According to PBE0-D3(BJ)//ωB97X-D3(BJ), gaseous Sb(NMe2)3 (name: tris(dimethylamido)antimony) (remark: not checked against measurements; the ion is at best metastable) has an adiabatic electron affinity EA_ad of -0.21 eV and a vertical detachment energy (VDE) of the anion of 0.75 eV. According to PBE0-D3(BJ)//ωB97X-D3(BJ), gaseous ZrBr3 (name: zirconium tribromide) (remark: not checked against measurements; a ground state's spin is unsure) has an adiabatic electron affinity EA_ad of 1.52 eV and a vertical detachment energy (VDE) of the anion of 1.79 eV.